| Compound | Symmetry | System | Theory | Remark | Lowest zone-centre optic mode frequency (negative when imaginary) [1/cm] |
|---|---|---|---|---|---|
| Ti2FeS3Se | Cm | - | PET-OMat-S (machine-learned potential) | - | 138.6 |
| platinum diselenide (PtSe2) | - | two-dimensional crystal, +1.5% biaxial strain in its plane | DFT-PBEsol | - | 177.0 |
| MoSSe | P6_3mc | +1.6% biaxial strain in the (0001) plane | rev-vdW-DF2 | - | 27.56 |
| Ge2CO2 | - | two-dimensional crystal, -1.5% biaxial strain in its plane | PET-MAD-S 1.6 (machine-learned potential) | - | 172.1 |
| Si2GeSn | P-4m2 | +2% biaxial strain in the (001) plane, other dimensions held | revPBE | - | 86.50 |
| AlGaPSb | R3m | +1.5% biaxial strain in the (10-10) plane | PET-OMat-S (machine-learned potential) | - | 70.01 |
| SrHfO3 | P4mm | - | DFT-PBEsol | doubtful | 38.80 |
| 1T-tantalum disulfide | - | +1% uniaxial strain along [1-100], other dimensions held | DFT (LDA) | - | 226.8 |